Simulation summary

Calculations on ScVO4 (P2/c) with GGA-PBEsol yield a formation energy per atom of -2.91 eV/atom.
With HSE, we obtain for InGaBP3 (P3m1) (+0.5% biaxial strain parallel to (0001)) a mean atomic volume of 19.1 Å³ per atom.
With SevenNet-0 (machine-learned potential), we obtain for Ba3InO (Pm-3m) (remark: without LO-TO splitting) a highest Γ-point phonon frequency of 179 cm-1.
Calculations on NaLi2N (I-4m2) with WC yield a formation energy per atom of -0.30 eV/atom.